DFT results

Within HSEsol, FeCo$_{4}$Pt$_{6}$Ni in Pmm2, No. 25 is found to have a magnetization M of 1.26 Bohr magnetons per atom.